Computed values

DFT (PBEsol) predicts that Al2CoY [Cmcm] (at the lattice parameters of YCoIn2) has a DOS near EF (about ±0.2 eV) of 0.677 states/eV per atom. HSE06 hybrid DFT predicts that ZnAgAu2 [P4/mmm] has a DOS near EF (about ±0.2 eV) of 0.244 states/eV per atom and an average Fermi velocity of 11.96 10⁵ m/s. AM05 gives TaRbF3 [Pm-3m] (-2.25% biaxial strain in (001), no Poisson relaxation) a DOS near EF (about ±0.2 eV) of 1.020 states/eV per atom. HSE06 hybrid DFT predicts that Zn3PdAg [C2/c] has a DOS near EF (about ±0.2 eV) of 0.237 states/eV per atom. HSE12s gives Sb3Ga2N4As [R3m] a DOS near EF (about ±0.2 eV) of 0.222 states/eV per atom. r2SCAN meta-GGA predicts that Zr2TaIn [P4/mmm] has a DOS near EF (about ±0.2 eV) of 0.939 states/eV per atom, an average Fermi velocity of 3.529 10⁵ m/s, a polarization-averaged intraband plasma energy of 4.213 eV, an ωp (basal plane) of 4.797 eV, a Drude ħω_p (c-axis component) of 2.688 eV and a directionally averaged resistivity–mean free path product of 11.41 10⁻¹⁶ Ω m². PBEsol+SOC gives Al2ZnTa [I-4m2] a DOS near EF (about ±0.2 eV) of 0.340 states/eV per atom. r²SCAN-L predicts that Zn3Zr4Ti [P4/mmm] (remark: doubtful: it relaxed to a cell whose proportions differ from the given one's by over 8%) has a DOS near EF (about ±0.2 eV) of 0.843 states/eV per atom. DFT (PBEsol) predicts that Ge3Te [P4/mmm] (remark: doubtful) has a DOS near EF (about ±0.2 eV) of 0.465 states/eV per atom and an average Fermi velocity of 8.207 10⁵ m/s. AM05+SOC predicts that LaSc2Si6 [P6/mmm] (remark: doubtful) has a DOS near EF (about ±0.2 eV) of 0.505 states/eV per atom. HISS gives Ti2AgIn [P4/mmm] a DOS near EF (about ±0.2 eV) of 0.445 states/eV per atom, a DOS spin polarization near EF of 25.29 % and a highest spin magnetic moment among all atomic sites of 0.931 μB. DFT (PBEsol) predicts that BiAgCd [P6_3mc] (at the lattice parameters of SrAgBi) has a DOS near EF (about ±0.2 eV) of 0.310 states/eV per atom. DFT-LDA gives In2RhIr [P4/mmm] a DOS near EF (about ±0.2 eV) of 0.452 states/eV per atom and an average Fermi velocity of 4.773 10⁵ m/s. r2SCAN meta-GGA gives CuW2Ta2 [C2/m] (at the lattice parameters of Ta2W2Mo) a DOS near EF (about ±0.2 eV) of 0.882 states/eV per atom. HSE06 hybrid DFT gives PdTi2Sb3 [P-4m2] (at the lattice parameters of Hf2PdSb3) a DOS near EF (about ±0.2 eV) of 0.486 states/eV per atom. DFT (PBEsol) gives SrBa [Cmmm] a DOS near EF (about ±0.2 eV) of 1.126 states/eV per atom, an average Fermi velocity of 3.221 10⁵ m/s, a polarization-averaged intraband plasma energy of 2.666 eV and a directionally averaged resistivity–mean free path product of 27.40 10⁻¹⁶ Ω m².